First-principles data

When GaSb (I-4m2) (-2.25% uniaxial strain along [110], other dimensions held) is calculated with LAK (remark: doubtful), the E_strain is 3.501 meV per atom.